TPSS predicts that ordered MgSn0.5Si0.5N2(100) surface in I-4 (11.8 Å film) has an ionization potential (IP) of 5.18 eV.

WC gives wurtzite ZnS(10-10) surface (9.8 Å film) an ionization potential (IP) of 5.98 eV. Measurements on ZnS (phase not stated) find an ionisation energy of 7.5 eV (photothreshold).